ordered In0.5Al0.5Bi (P3m1, no. 156)
functional: GGA-PBE
remark: doubtful
density of states within about 0.2 eV of the Fermi level: 0.044 states/eV per atom

CoPtCu2 (P2/m, no. 10), in the CoPtNi2 lattice
functional: WC
density of states within about 0.2 eV of the Fermi level: 0.979 states/eV per atom
mean Fermi velocity: 2.875 10⁵ m/s
spin polarisation near the Fermi level: -55.87 %
largest spin moment on one atom: 1.572 μB

VSnSe4 (P-3m1, no. 164)
functional: r2SCAN+rVV10
density of states within about 0.2 eV of the Fermi level: 0.444 states/eV per atom
spin polarisation near the Fermi level: 71.62 %
largest spin moment on one atom: 1.538 μB

RuIr (P-6m2), -3% biaxial strain in the (0001) plane, other dimensions held
functional: rev-vdW-DF2
density of states within about 0.2 eV of the Fermi level: 0.862 states/eV per atom
mean Fermi velocity: 5.870 10⁵ m/s
energy relative to the unstrained cell: 74.19 meV/atom
mean in-plane stress, positive in tension: -30.77 GPa

MgGeNBi (P3m1, no. 156)
functional: GGA-PBE
density of states within about 0.2 eV of the Fermi level: 0.234 states/eV per atom
mean Fermi velocity: 4.838 10⁵ m/s
shear modulus (Hill average): 9.16 GPa
Young's modulus (Hill average): 25.38 GPa
elastic constant C11: 63.46 GPa
elastic constant C12: 16.96 GPa

Co3PtSi4 (R3), +3.6% shear strain between [0001] and [1-100]
functional: GGA-PBEsol
density of states within about 0.2 eV of the Fermi level: 0.433 states/eV per atom
energy relative to the unstrained cell: 3.901 meV/atom
shear stress: 2.980 GPa

BaCr2Sb2S (P4/mmm), on the lattice of BaTi2Sb2S
functional: GGA-PBEsol
density of states within about 0.2 eV of the Fermi level: 0.439 states/eV per atom
spin polarisation near the Fermi level: 45.10 %
largest spin moment on one atom: 3.222 μB

Zr2HfSnTe8, sheet, biaxially strained in plane by -1.6%
functional: GGA-PBEsol
remark: doubtful
density of states within about 0.2 eV of the Fermi level: 0.306 states/eV per atom

ordered W0.5Mo0.5N (Imm2, no. 44), under uniaxial strain of +2% in the [100] direction
functional: GGA-PBE
density of states within about 0.2 eV of the Fermi level: 0.545 states/eV per atom
mean Fermi velocity: 5.618 10⁵ m/s
energy relative to the unstrained cell: 6.390 meV/atom
uniaxial stress, positive in tension: 9.899 GPa

Co2PdNi (Cmmm)
functional: GGA-PBE
density of states within about 0.2 eV of the Fermi level: 1.083 states/eV per atom
mean Fermi velocity: 3.223 10⁵ m/s
spin polarisation near the Fermi level: -73.99 %
largest spin moment on one atom: 1.789 μB

ZrSi2 (Fddd, no. 70), (001) in-plane biaxial strain of -3%
functional: GGA-PBEsol
density of states within about 0.2 eV of the Fermi level: 0.342 states/eV per atom
energy relative to the unstrained cell: 32.64 meV/atom
mean in-plane stress, positive in tension: -11.68 GPa

body-centered cubic Nb
functional: GGA-PBE
density of states within about 0.2 eV of the Fermi level: 1.554 states/eV per atom
mean Fermi velocity: 5.496 10⁵ m/s

Sn2GeO2 (I-4m2, no. 119)
functional: DFT-LDA
remark: doubtful
density of states within about 0.2 eV of the Fermi level: 0.306 states/eV per atom

AlB2-type ScB2 (P6/mmm, no. 191)
functional: r²SCAN
density of states within about 0.2 eV of the Fermi level: 0.281 states/eV per atom
mean Fermi velocity: 6.317 10⁵ m/s

L12 TaIr3 (Pm-3m), +0.75% biaxial strain in the (001) plane
functional: vdW-DF-C09
density of states within about 0.2 eV of the Fermi level: 0.372 states/eV per atom
mean Fermi velocity: 6.079 10⁵ m/s
energy relative to the unstrained cell: 2.966 meV/atom
mean in-plane stress, positive in tension: 4.272 GPa

ordered W0.5Mo0.5 (Cmme, no. 67), (010) in-plane biaxial strain of +2%
functional: GGA-PBE
density of states within about 0.2 eV of the Fermi level: 0.578 states/eV per atom
mean Fermi velocity: 6.985 10⁵ m/s
energy relative to the unstrained cell: 17.36 meV/atom
mean in-plane stress, positive in tension: 8.463 GPa

NbP (Fm-3m, no. 225)
functional: GGA-PBE
density of states within about 0.2 eV of the Fermi level: 0.701 states/eV per atom
mean Fermi velocity: 6.958 10⁵ m/s

La2TiScO6 (P4/mmm, no. 123)
functional: MS2
density of states within about 0.2 eV of the Fermi level: 0.390 states/eV per atom

HfVNb2N4 (P2/m, no. 10), under biaxial strain of +1.6% in the (100) plane, other dimensions fixed
functional: r²SCAN
density of states within about 0.2 eV of the Fermi level: 0.603 states/eV per atom
energy relative to the unstrained cell: 10.81 meV/atom
mean in-plane stress, positive in tension: 10.22 GPa

CoAuGe2 (Pmn21), -4.5% uniaxial strain along [100], other dimensions held
functional: GGA-PBEsol
density of states within about 0.2 eV of the Fermi level: 0.390 states/eV per atom

PbTi2ZrO6 (R32, no. 155)
functional: GGA-PBE
density of states within about 0.2 eV of the Fermi level: 0.460 states/eV per atom
spin polarisation near the Fermi level: 69.88 %
largest spin moment on one atom: 0.720 μB

L10 FeNi (P4/mmm, no. 123), under biaxial strain of +2% in the (001) plane, other dimensions fixed
functional: GGA-PBEsol
density of states within about 0.2 eV of the Fermi level: 0.653 states/eV per atom
mean Fermi velocity: 4.571 10⁵ m/s
spin polarisation near the Fermi level: -45.26 %
largest spin moment on one atom: 2.608 μB
energy relative to the unstrained cell: 11.27 meV/atom
mean in-plane stress, positive in tension: 8.301 GPa
experimental value: unstrained Fe0.5Ni0.5 (alloy, Fm-3m): ordered moment = 2.6 μB (for Fe, neutron diffraction and magnetometry)

LuTe3, sheet
functional: r²SCAN
density of states within about 0.2 eV of the Fermi level: 0.293 states/eV per atom

FeCoNi2B2 (Fmm2), +1.5% shear strain between [100] and [010]
functional: DFT-LDA
density of states within about 0.2 eV of the Fermi level: 0.873 states/eV per atom
spin polarisation near the Fermi level: -40.50 %
largest spin moment on one atom: 2.223 μB

CoCu2 (Fm-3m)
functional: GGA-PBE
density of states within about 0.2 eV of the Fermi level: 1.714 states/eV per atom
mean Fermi velocity: 1.539 10⁵ m/s
spin polarisation near the Fermi level: -77.38 %
largest spin moment on one atom: 1.413 μB

HfTaNbC3 (I4mm, no. 107)
functional: GGA-PBE
density of states within about 0.2 eV of the Fermi level: 0.304 states/eV per atom

ZrTaSiGe (Pmm2, no. 25)
functional: r²SCAN
density of states within about 0.2 eV of the Fermi level: 0.393 states/eV per atom

Ag3Cu3Bi2 (Pmm2, no. 25)
functional: vdW-DF-cx
density of states within about 0.2 eV of the Fermi level: 0.380 states/eV per atom

cubic elpasolite Rb2KVF6
functional: GGA-PBE
density of states within about 0.2 eV of the Fermi level: 0.755 states/eV per atom
spin polarisation near the Fermi level: 100 %
largest spin moment on one atom: 1.815 μB

NbWMo (Fmm2, no. 42), (001) in-plane biaxial strain of +3.6%
functional: r²SCAN
density of states within about 0.2 eV of the Fermi level: 0.470 states/eV per atom
mean Fermi velocity: 7.847 10⁵ m/s

NaWO3 (Pm-3m, no. 221)
functional: GGA-PBE
remark: doubtful
density of states within about 0.2 eV of the Fermi level: 0.195 states/eV per atom

HgLaTe2 (R-3m, no. 166)
functional: DFT-LDA
density of states within about 0.2 eV of the Fermi level: 0.580 states/eV per atom
mean Fermi velocity: 3.786 10⁵ m/s